First-principles data

BiInTa2O8 (space group P-1), (-111) surface / r2SCAN+rVV10 / surface energy per unit area 1.3 J/m^2